Simulation summary

cubic MnCo₃N (Pm3̄m) | r2SCAN + SOC | orbital moments (spins along a, Mn): 0.010 μB | orbital moments (spins along a, Co): 0.028 μB | orbital moments (spins along a, N): 0.003 μB
tetragonal Ti₅CuIn₄ (P4/mmm) | DFT (r2SCAN) | mean Bader charge (Ti): 0.93 e | mean Bader charge (Cu): -1.28 e | mean Bader charge (In): -0.85 e
tetragonal Sr₄TlSb₃O (I4/mcm) | r2SCAN+rVV10 | mean Bader charge (Sr): 1.42 e | mean Bader charge (Tl): 0.02 e | mean Bader charge (Sb): -1.40 e | mean Bader charge (O): -1.52 e
monoclinic Y₂Ni₂Cu (C2/c) | DFT (r2SCAN) | elastic constant (C44): 25.6 GPa | elastic constant (C55): 36.8 GPa | elastic constant (C66): 21.4 GPa | elastic constant (C15): -12.5 GPa | elastic constant (C25): 12.8 GPa | elastic constant (C35): -3.8 GPa
Tc2C (P63/mmc) | DFT (r2SCAN) | volume: 11.3 Å³ per atom
tetragonal IrCu (P4/nmm) | DFT (r2SCAN) | formation energy: 0.06 eV per atom
triclinic Na₄NiTeO₆ (P1̄) | r2SCAN+U | sizes of spin moments (with spin-orbit coupling, Ni): 1.69 μB | net spin moment (with spin-orbit coupling): 2.00 μB per formula unit
orthorhombic Ca₃Pt₂Ge₂ (Pbcm) | DFT (r2SCAN) | electrons per atom (filled shells, Pt 5d): 9.2 | band centre from the Fermi level (filled shells, Pt 5d): -3.71 eV | electrons per atom (filled shells, Ge 4s): 1.6 | band centre from the Fermi level (filled shells, Ge 4s): -8.83 eV | electrons per atom (filled shells, Ge 4p): 3.7 | band centre from the Fermi level (filled shells, Ge 4p): -2.75 eV
CaRu2Zn2C (P4/mmm) | DFT (r2SCAN) | permittivity at 633 nm (ε1): 8.9 | permittivity at 633 nm (ε2): 15
monoclinic Y₆C₂OSe₃ (C2/m) | DFT (r2SCAN) | interband ε2 (0.5 eV): 14 | interband ε2 (0.75 eV): 4.1 | interband ε2 (1 eV): 3.0 | interband ε2 (1.25 eV): 2.0 | interband ε2 (1.5 eV): 2.9 | interband ε2 (2 eV): 4.1
monoclinic K₂RuCl₂F₄ (C2/m) | DFT (r2SCAN) | largest spin moment within a sphere: 1.18 μB
orthorhombic InAlSeS₂ (Cmc2₁) | hybrid DFT (HSE06) | calculated least direct gap: 2.68 eV | calculated band gap with spin-orbit coupling: 2.54 eV
triclinic C₁₁H₇AuIN (P1̄) | r2SCAN+rVV10 | mean Bader charge (N): -1.56 e | mean Bader charge (H): 0.07 e | mean Bader charge (Au): 0.19 e | mean Bader charge (C): 0.11 e | mean Bader charge (I): -0.32 e
orthorhombic Ba₃MgGa (Cmcm) | r2SCAN+rVV10 | plasma frequency: 2.55 eV | rms Fermi velocity: 4.18 ×10⁵ m/s | resistivity times mean free path: 33.2 ×10⁻¹⁶ Ω m² | lowest plasma frequency: 1.19 eV | highest plasma frequency: 3.07 eV | resistivity times mean free path along best axis: 22.6 ×10⁻¹⁶ Ω m²
tetragonal Ni₇Sn₂SiP₂ (I4/mmm) | DFT (r2SCAN) | unscreened plasma energy of free electrons: 4.23 eV | least unscreened plasma energy over polarisations: 1.79 eV | lowest plasmon: 17.90 eV | plasmonic quality −ε1/ε2 at 633 nm: 0.35 | sunlight absorbed by an opaque piece: 34 % | daylight through a 10 nm film: 20 %
Mn3SnO6 (Pc) | r2SCAN+U | electron mass (along b): 0.82 m_e | electron mass (along a): 1.6 m_e | electron mass (normal to the ab plane): 19 m_e
monoclinic ZrCuZn₁₁ (C2/m) | DFT (r2SCAN) | volume: 14.3 Å³ per atom
triclinic Ra₄VN₄ (P1̄) | r2SCAN+rVV10 | electrons per atom (filled shells, V 3d): 3.3 | band centre from the valence band top (filled shells, V 3d): -3.27 eV | electrons per atom (filled shells, N 2p): 4.5 | band centre from the valence band top (filled shells, N 2p): -2.56 eV
tetragonal Sc₂ZrZn (P4/mmm) | DFT (r2SCAN) | shear modulus: 43.7 GPa | Young's modulus: 110 GPa | Poisson ratio: 0.26 | density: 4.83 g/cm³ | hydrostatic bulk modulus: 74.8 GPa | universal anisotropy index: 0.59
orthorhombic NiC₆N₂H₄Br₂ (Pmc2₁) | r2SCAN+rVV10 | other spins edge below the valence band top: 0.52 eV | other spins edge above the conduction band bottom: 0.07 eV
cubic La₃Pd₆Zn₂ (Im3̄m) | DFT (r2SCAN) | site moments (La): 0.05 μB
K3InBr4 (I4/mmm) | r2SCAN+rVV10 | volume: 35.0 Å³ per atom
Sc5Re8Si12 (Amm2) | DFT (r2SCAN) | mean Bader charge (Sc): 1.57 e | mean Bader charge (Re): -0.82 e | mean Bader charge (Si): -0.11 e
tetragonal V₅Fe₄P₄ (I4/m) | DFT (r2SCAN) | states at the Fermi level: 0.42 per eV per atom
Sr2AgZrSe5 (Cmc21) | r2SCAN+rVV10 | electrons per atom (filled shells, Ag 4d): 9.7 | band centre from the Fermi level (filled shells, Ag 4d): -4.13 eV | electrons per atom (filled shells, Zr 4d): 2.6 | electrons per atom (filled shells, Se 4p): 4.9 | band centre from the Fermi level (filled shells, Se 4p): -2.26 eV
C8H32Mg2N2O24 (P-1) | r2SCAN+rVV10 shifted to the HSE06 gap | onset of direct absorption at 1 per μm: 4.36 eV | calculated onset above band gap: 0.05 eV | onset of direct absorption at 10 per μm: 4.58 eV | direct absorption at 589 nm: 0.00 per μm | efficiency of an ideal solar cell 0.5 μm thick by direct absorption: 0.0 %
rhombohedral RbKV₂Br₈ (R3̄) | r2SCAN+U+rVV10 shifted to the HSE06 gap | refractive index at 589 nm (across c): 1.84 | refractive index at 589 nm (along c): 1.83
tetragonal La₃Ta₂N₅S₂ (I4/mmm) | GW (G0W0 from r2SCAN) | calculated least direct gap: 1.19 eV | quasiparticle weight at valence top: 0.73 | quasiparticle weight at conduction bottom: 0.79 | calculated band gap with spin-orbit coupling: 0.87 eV | calculated least direct gap with spin-orbit coupling: 1.08 eV
tetragonal Y₃Pt₁₂Zn (P4/mmm) | DFT (r2SCAN) | states at Fermi level with spin-orbit coupling: 0.71 per eV per atom | cohesive energy with spin-orbit coupling: 5.56 eV/atom
monoclinic Pd₈ZnBi₂ (C2/m) | DFT (r2SCAN) | electrons per atom (filled shells, Bi 6p): 3.0 | band centre from the Fermi level (filled shells, Bi 6p): -4.02 eV
orthorhombic Y₃SiS₂ (Immm) | DFT (r2SCAN) | mean Bader charge (Y): 1.77 e | mean Bader charge (Si): -2.13 e | mean Bader charge (S): -1.58 e
triclinic NaCu(IO₃)₃ (P1̄) | hybrid DFT (HSE06) | calculated band gap: 3.66 eV